Q: What does DFT-r2SCAN give for LaNiRhGaP in P4/nmm?
A: The σ_abs/V for a small spherical nanoparticle in water at λ = 400–700 nm is 18 μm²/μm³ and the σ_abs/V for a small spherical nanoparticle in water at λ = 700–1350 nm is 5.9 μm²/μm³.

Q: What does DFT-r2SCAN give for LiMg₄Fe₂H₁₃ in P6₃/mmc?
A: The conduction-band density-of-states effective mass is 2.2 mₑ, the effective DOS Nc (T = 300 K) is 8.3e+19 per cm³, the energy distance from the lowest conduction band to the next is 0.00 eV, the mh* is 15 mₑ, the DOS effective mass m*_DOS (holes) is 22 mₑ and the effective density of states for holes at T = 300 K is 2.7e+21 per cm³.

Task: estimate the DFT-r2SCAN result for Ca2Cu4Zn3Al in P-4m2.
Answer: free-carrier plasma frequency 5.84 eV, √⟨v_F²⟩ 6.67 ×10⁵ m/s, ρ0 × λ 10.5 ×10⁻¹⁶ Ω m², min. plasma freq. 4.83 eV, largest principal value of ωp 6.29 eV and electrical resistivity times electron mean free path (ρ·λ) for transport along the best axis 8.95 ×10⁻¹⁶ Ω m²

Q: What does DFT-r2SCAN give for LaZnIn₃ in I-4m2?
A: The volume per atom is 25.4 Å^3/atom.

Task: estimate the r2SCAN+rVV10 result for C₁₂H₁₂Dy₂N₂O₁₆ in P-1.
Answer: ratio of bulk to shear moduli (K/G) 2.11, speed of longitudinal sound waves 4.40 km/s, transverse speed of sound 2.37 km/s, vm 2.65 km/s, Debye temperature TD 369 K and theoretical minimum κL 1.1 W/(m·K)

Q: What does r2SCAN+rVV10 give for CaYbPI in R3m?
A: The theoretical bandgap energy is 0.00 eV.

Q: What does DFT-r2SCAN give for K₂Si₂O₅ in Cc?
A: The bulk modulus B0 is 41 GPa.

Task: estimate the DFT-r2SCAN result for FeRh₄Zn₃ in Pmmm.
Answer: elastic tensor component C44 55.3 GPa, elastic tensor component C55 115 GPa and elastic tensor component C66 113 GPa